BaPt(PO4)2 in C2/m (at 300 K) was studied in r²SCAN, where its frequency at 50% cumulative lattice thermal conductivity equals 69 cm^-1 and its frequency at 90% cumulative lattice thermal conductivity equals 279 cm^-1.
Mn₂AlCr₃Se₈ in R3̄m, No. 166 (evaluated at temperature T = 600 K) was studied in r²SCAN, where its frequency at 50% cumulative lattice thermal conductivity equals 48 cm^-1 and its frequency at 90% cumulative lattice thermal conductivity equals 112 cm^-1.
GdYV2O8 in I-4m2 (at 300 K) was studied in r²SCAN, where its frequency at 50% cumulative lattice thermal conductivity equals 68 cm^-1 and its frequency at 90% cumulative lattice thermal conductivity equals 184 cm^-1.
PbCu3V2O8Cl2 in Ibam (at 300 K) was studied in r²SCAN, where its frequency at 50% cumulative lattice thermal conductivity equals 60 cm^-1 and its frequency at 90% cumulative lattice thermal conductivity equals 292 cm^-1.
CaAsP in Pm, No. 6 (evaluated at temperature T = 600 K) was studied in r²SCAN, where its frequency at 50% cumulative lattice thermal conductivity equals 60 cm^-1 and its frequency at 90% cumulative lattice thermal conductivity equals 144 cm^-1.
CrTi₂S₆ in C2/m, No. 12 (evaluated at temperature T = 300 K) was studied in r²SCAN+rVV10, where its frequency at 50% cumulative lattice thermal conductivity equals 58 cm^-1 and its frequency at 90% cumulative lattice thermal conductivity equals 142 cm^-1.
Y2Te3 in C2/m (at 600 K) was studied in r²SCAN+rVV10, where its frequency at 50% cumulative lattice thermal conductivity equals 34 cm^-1 and its frequency at 90% cumulative lattice thermal conductivity equals 99 cm^-1.
titanite-type CaAlSiO₄F (evaluated at temperature T = 600 K) was studied in r²SCAN, where its frequency at 50% cumulative lattice thermal conductivity equals 135 cm^-1 and its frequency at 90% cumulative lattice thermal conductivity equals 450 cm^-1.
Within r²SCAN, niobium dioxide in I4₁/a, No. 88 (evaluated at temperature T = 300 K) is found to have a frequency at 50% cumulative lattice thermal conductivity of 80 cm^-1 and a frequency at 90% cumulative lattice thermal conductivity of 206 cm^-1.
cuspidine-type La₄Ga₂O₉ (evaluated at temperature T = 300 K) was studied in r²SCAN, where its frequency at 50% cumulative lattice thermal conductivity equals 38 cm^-1 and its frequency at 90% cumulative lattice thermal conductivity equals 116 cm^-1.
Within r²SCAN, double perovskite Sr₂GdRuO₆ (evaluated at temperature T = 300 K) is found to have a frequency at 50% cumulative lattice thermal conductivity of 56 cm^-1 and a frequency at 90% cumulative lattice thermal conductivity of 157 cm^-1.
Y₃Bi₅O₁₂ in I4̄3m, No. 217 (evaluated at temperature T = 300 K) was studied in r²SCAN, where its frequency at 50% cumulative lattice thermal conductivity equals 33 cm^-1 and its frequency at 90% cumulative lattice thermal conductivity equals 166 cm^-1.
thallium tetrafluoroaluminate in C2/c, No. 15 (evaluated at temperature T = 300 K) was studied in r²SCAN, where its frequency at 50% cumulative lattice thermal conductivity equals 315 cm^-1 and its frequency at 90% cumulative lattice thermal conductivity equals 505 cm^-1.
Within r²SCAN+U, BiCrTiO₆ in P4₂nm, No. 102 (evaluated at temperature T = 300 K) is found to have a frequency at 50% cumulative lattice thermal conductivity of 61 cm^-1 and a frequency at 90% cumulative lattice thermal conductivity of 202 cm^-1.
Within r²SCAN, FeB-type zirconium monogermanide (evaluated at temperature T = 300 K) is found to have a frequency at 50% cumulative lattice thermal conductivity of 102 cm^-1 and a frequency at 90% cumulative lattice thermal conductivity of 181 cm^-1.
Within r²SCAN, LaAuOS in Cmme, No. 67 (evaluated at temperature T = 600 K) is found to have a frequency at 50% cumulative lattice thermal conductivity of 54 cm^-1 and a frequency at 90% cumulative lattice thermal conductivity of 337 cm^-1.
Within r²SCAN+rVV10, CoPt₃O₈ in R3̄m, No. 166 (evaluated at temperature T = 300 K) is found to have a frequency at 50% cumulative lattice thermal conductivity of 83 cm^-1 and a frequency at 90% cumulative lattice thermal conductivity of 181 cm^-1.
Within r²SCAN+rVV10, CdSbP in C2 (at 300 K) is found to have a frequency at 50% cumulative lattice thermal conductivity of 27 cm^-1 and a frequency at 90% cumulative lattice thermal conductivity of 73 cm^-1.
Cu(O₂)F in C222₁, No. 20 (evaluated at temperature T = 600 K) was studied in r²SCAN+rVV10, where its frequency at 50% cumulative lattice thermal conductivity equals 81 cm^-1 and its frequency at 90% cumulative lattice thermal conductivity equals 211 cm^-1.
Within r²SCAN+rVV10, Ba3SmInS6 in R-3c (at 600 K) is found to have a frequency at 50% cumulative lattice thermal conductivity of 35 cm^-1 and a frequency at 90% cumulative lattice thermal conductivity of 128 cm^-1.
Within r²SCAN, CaPd(CO₃)₂ in R3̄, No. 148 (evaluated at temperature T = 600 K) is found to have a frequency at 50% cumulative lattice thermal conductivity of 65 cm^-1 and a frequency at 90% cumulative lattice thermal conductivity of 174 cm^-1.
Within r²SCAN+rVV10, monoclinic niobium ditelluride (evaluated at temperature T = 600 K) is found to have a frequency at 50% cumulative lattice thermal conductivity of 42 cm^-1 and a frequency at 90% cumulative lattice thermal conductivity of 91 cm^-1.
Within r²SCAN, Cu₃TaTeSe₃ in R3m, No. 160 (evaluated at temperature T = 300 K) is found to have a frequency at 50% cumulative lattice thermal conductivity of 31 cm^-1 and a frequency at 90% cumulative lattice thermal conductivity of 57 cm^-1.
ErS₂ in P2₁/c, No. 14 (evaluated at temperature T = 300 K) was studied in r²SCAN, where its frequency at 50% cumulative lattice thermal conductivity equals 48 cm^-1 and its frequency at 90% cumulative lattice thermal conductivity equals 133 cm^-1.
spinel mercury chromium sulfide (evaluated at temperature T = 300 K) was studied in r²SCAN, where its frequency at 50% cumulative lattice thermal conductivity equals 57 cm^-1 and its frequency at 90% cumulative lattice thermal conductivity equals 195 cm^-1.
α-dicerium trisulfide (evaluated at temperature T = 600 K) was studied in r²SCAN, where its frequency at 50% cumulative lattice thermal conductivity equals 51 cm^-1 and its frequency at 90% cumulative lattice thermal conductivity equals 127 cm^-1.
nickel fluosilicate in R3̄, No. 148 (evaluated at temperature T = 600 K) was studied in r²SCAN+U, where its frequency at 50% cumulative lattice thermal conductivity equals 72 cm^-1 and its frequency at 90% cumulative lattice thermal conductivity equals 179 cm^-1.
Within r²SCAN+U, nickel orthoborate kotoite (evaluated at temperature T = 300 K) is found to have a frequency at 50% cumulative lattice thermal conductivity of 81 cm^-1 and a frequency at 90% cumulative lattice thermal conductivity of 188 cm^-1.
tritin tetroxide in P4₂/mbc, No. 135 (evaluated at temperature T = 300 K) was studied in r²SCAN, where its frequency at 50% cumulative lattice thermal conductivity equals 36 cm^-1 and its frequency at 90% cumulative lattice thermal conductivity equals 166 cm^-1.
CdSnAsP in I2₁2₁2₁, No. 24 (evaluated at temperature T = 300 K) was studied in r²SCAN+rVV10, where its frequency at 50% cumulative lattice thermal conductivity equals 31 cm^-1 and its frequency at 90% cumulative lattice thermal conductivity equals 72 cm^-1.
iron oxyfluoride in Pnma, No. 62 (evaluated at temperature T = 600 K) was studied in r²SCAN+U, where its frequency at 50% cumulative lattice thermal conductivity equals 80 cm^-1 and its frequency at 90% cumulative lattice thermal conductivity equals 345 cm^-1.
Within r²SCAN, LaSiBO₅ in P3₁, No. 144 (evaluated at temperature T = 300 K) is found to have a frequency at 50% cumulative lattice thermal conductivity of 59 cm^-1 and a frequency at 90% cumulative lattice thermal conductivity of 416 cm^-1.